Computed values

formula  symmetry  case  theory  remark  result
Pd2GeSi  Pmn21  +1% biaxial strain in the (100) plane  GGA-PBEsol  -  density of states within about 0.2 eV of the Fermi energy 0.261 states/eV per atom; total energy per atom referenced to zero strain 0.370 meV atom⁻¹; avg. in-plane stress (+ = tension) 0.656 GPa
ordered W0.4Mo0.6N  #187  +1.6% (0001) biaxial strain  GGA-PBEsol  doubtful  density of states within about 0.2 eV of the Fermi energy 0.589 states/eV per atom; total energy per atom referenced to zero strain 10.42 meV atom⁻¹
SrAg2Hg  Cmcm  +3.6% uniaxial strain along [001], other dimensions held  GGA-PBE  -  density of states within about 0.2 eV of the Fermi energy 0.415 states/eV per atom; uniaxial stress (+ tensile, − compressive) 1.876 GPa
CuZr  #8  biaxially strained by +3% in the (010) plane, cell otherwise fixed  GGA-PBEsol  -  density of states within about 0.2 eV of the Fermi energy 1.041 states/eV per atom; total energy per atom referenced to zero strain 24.85 meV atom⁻¹; avg. in-plane stress (+ = tension) 7.283 GPa
Bi4Sn  #139  -  GGA-PBE  -  density of states within about 0.2 eV of the Fermi energy 0.616 states/eV per atom
MoNbCN  #25  -  GGA-PBE  -  density of states within about 0.2 eV of the Fermi energy 0.149 states/eV per atom
YNi2Si2  #139  -  r2SCAN meta-GGA  -  density of states within about 0.2 eV of the Fermi energy 0.575 states/eV per atom
Li2InSb  #123  biaxially strained by +2.4% in the (001) plane, cell otherwise fixed  revPBE  doubtful  density of states within about 0.2 eV of the Fermi energy 0.303 states/eV per atom; mean Fermi velocity ⟨v_F⟩ 9.525 10⁵ m/s
Ru9Pt  #187  -1% (10-10) biaxial strain  r2SCAN meta-GGA  -  density of states within about 0.2 eV of the Fermi energy 0.830 states/eV per atom; avg. in-plane stress (+ = tension) -6.819 GPa
ordered W0.5Mo0.5Se3  #38  -  rVV10  -  density of states within about 0.2 eV of the Fermi energy 0.512 states/eV per atom; arithmetic mean of the Voigt and Reuss shear moduli 20.75 GPa; E_VRH 51.93 GPa
WVS2Se2  P3m1  on the lattice of WMoS2Se2  PBE+D3(BJ)  -  density of states within about 0.2 eV of the Fermi energy 0.269 states/eV per atom; spin polarization around the Fermi energy -35.32 %; maximum local spin moment 0.738 μ_B
BaTiNi2Sb2  #160  uniaxially strained by +2% along [0001]  PBEsol+SOC  -  density of states within about 0.2 eV of the Fermi energy 0.488 states/eV per atom
δ′-NbN  -  +2% (0001) biaxial strain  rSCAN  -  density of states within about 0.2 eV of the Fermi energy 0.212 states/eV per atom; mean Fermi velocity ⟨v_F⟩ 4.545 10⁵ m/s; total energy per atom referenced to zero strain 18.55 meV atom⁻¹; avg. in-plane stress (+ = tension) 13.50 GPa
WRuN2  #194  -  r2SCAN meta-GGA  -  density of states within about 0.2 eV of the Fermi energy 0.755 states/eV per atom
NaAuH2O2  #6  -  SCAN  -  density of states within about 0.2 eV of the Fermi energy 0.106 states/eV per atom
MoReS4  -  sheet  GGA-PBE  -  density of states within about 0.2 eV of the Fermi energy 0.549 states/eV per atom